| Formula | Symmetry | Case | Method | Remark | Result |
|---|---|---|---|---|---|
| K4IBrCl2F4 | Amm2, orthorhombic | - | PBEsol | without LO-TO splitting | highest zone-center phonon frequency 356 cm-1 |
| KZn2BSe3Cl2 | R32, rhombohedral | - | LDA | - | volume 24.2 Å³/atom |
| AlNbO4 | I4_1md, tetragonal | - | MACE-MPA-0 (machine-learned potential) | without LO-TO splitting | highest zone-center phonon frequency 808 cm-1 |
| PbGeO4 | I-4m2, tetragonal | - | r²SCAN | - | density 7.269 g/cm³; mean distance to the nearest neighbour 1.933 Å; lattice constant a 3.949 Å; lattice constant c 10.07 Å; mean distance from the Pb site to its 6 nearest neighbours 2.130 Å |
| Ta3Mo2 | R-3m, rhombohedral | - | PBEsol | - | bulk modulus 238 GPa |
| HfZrV2Si2 | I4mm, tetragonal | - | PBEsol | - | volume 15.8 Å³/atom |
| Cu2In | C2/c, monoclinic | +2.4% (010) biaxial strain | MS-B86bl | - | density of states within about 0.2 eV of the Fermi level 0.278 states/eV per atom |
| Zr6Zn2P | P-62m, hexagonal | - | AM05 | - | density of states within about 0.2 eV of the Fermi level 1.274 states/eV per atom |
| Hf3TiGa4Sb4 | I4mm, tetragonal | - | PBEsol+DMFT | - | largest lasting moment of a d shell in the paramagnet 0.262 μB; largest instantaneous moment of a d shell 1.664 μB; mass enhancement of the quasiparticles 1.056 |
| BaMnRhP2 | I-4m2, tetragonal | - | r²SCAN | - | formation energy -0.94 eV/atom |
| TiZrZn2 | Fm-3m, cubic | - | r²SCAN | - | density of states within about 0.2 eV of the Fermi level 0.318 states/eV per atom; Drude plasma energy (mean over directions) 1.763 eV; resistivity times mean free path, ρλ (mean over directions) 54.61 10⁻¹⁶ Ω m² |
| Ti2VAu | Ama2 | - | PET-OMAD-S (machine-learned potential) | - | volume 15.2 Å³/atom |
| Ag2Pb2Se3 | C2/m, monoclinic | - | r²SCAN+SOC | doubtful: the gap is so narrow that the bands may be inverted | mean electron effective mass 0.20 m_e |
| Na2TaBiO6 | Fm-3m | - | DSH | - | computed band gap 3.42 eV |
| GaAl2N3 | Immm | - | PBEsol | - | volume 8.7 Å³/atom |
| SrAu2GaSn | Imm2, orthorhombic | - | PBEsol | - | elastic Debye temperature 172.8 K |